DFT results

- ordered In0.5Al0.5GaO3 (Cm, monoclinic): DFT (PBEsol) hole mass (harmonic mean over directions) 1.176 m_e
- T2-MgAl2C2 (P-3m1): DFT (PBEsol) hole mass (harmonic mean over directions) 0.607 m_e
- ordered Ge1.5Si1.5N4 (P-6, hexagonal): optB88-vdW (remark: doubtful) hole mass (harmonic mean over directions) 5.832 m_e
- MgSnTa2O8 (Amm2, orthorhombic), (010)-plane biaxial strain: +0.5%: r2SCAN meta-GGA hole mass (harmonic mean over directions) 1.487 m_e